GW (G₀W₀@HSE06) run on SeO2 [P21] finished: computed bandgap = 5.26 eV
PBEsol+SOC run on B2Nb3Sn2Ti [P3m1, #156], at the lattice parameters of Nb3TiC2Sn2 finished: D(E) averaged from about 0.2 eV below to about 0.2 eV above EF = 0.471 states/eV per atom
PET-OMat-S+D3(BJ) (machine-learned potential) run on CSe2 [P42/mnm, #136], under 1 GPa (remark: doubtful: it relaxed to a cell whose proportions differ from the given one's by over 8%) finished: mean atomic volume = 27.1 Å^3/atom
PBEsol run on Mg6Pb2SSe4Te3 [Fmm2, #42] finished: hole effective mass mh* harmonically averaged over directions = 1.915 mₑ
r²SCAN run on yttrium titanium germanide (YTi2Ge4) [Immm, #71] finished: D(E) averaged from about 0.2 eV below to about 0.2 eV above EF = 0.477 states/eV per atom
PET-OMat-S+D3(BJ) (machine-learned potential) run on C8H12O4 [P-1], at 4 GPa (remark: without LO-TO splitting) finished: maximum zone-center phonon frequency (no LO-TO splitting) = 3468 1/cm
HSE06+BSE run on magnesium chromium oxide (Mg3CrO6) [R3, #146] finished: optical transition energy (median) = 3.831 eV
PBE0 run on CaO3Sb [R-3, #148], [11-20], [0001] shear strain component = +3% finished: computed smallest valence-to-conduction band gap at the same k-point = 3.731 eV, optical transition energy (median) = 8.451 eV
HSE06+D3 run on C3H2F6O4S2 [P21], at 4 GPa finished: computed smallest valence-to-conduction band gap at the same k-point = 7.136 eV
PBEsol run on Sn7Ge4Pb [P3m1] finished: mean atomic volume = 31.0 Å^3/atom
rev-vdW-DF2 run on BiSc5Se6Te3 [P3m1, #156] finished: E_form = -1.30 eV/atom
HSE06 run on Ca-Ti-Ir-Ga compound CaTiIrGa [F-43m, #216] finished: computed smallest valence-to-conduction band gap at the same k-point = 2.057 eV, hole effective mass mh* harmonically averaged over directions = 0.849 mₑ
PET-OMat-S (machine-learned potential) run on Ta-V-Ni-In compound TaVNi12In2 [I4/mmm, #139] finished: E_form = -0.21 eV/atom
HSE06 run on KLaS2Se2Si [P21, #4] finished: La-site bond length averaged over the 7 nearest neighbours = 3.021 Å
HSE06 run on SrSb4 [P21/c] finished: computed bandgap = 0.81 eV
r²SCAN run on Pt-Ni-Al compound Pt2NiAl3 [P4/mmm, #123] finished: density ρ = 10.84 g/cc, nearest-neighbor distance averaged over all atoms = 2.580 Å, cell parameter a = 2.989 Å, unit-cell parameter c = 9.085 Å, Pt-site bond length averaged over the 14 nearest neighbours = 2.803 Å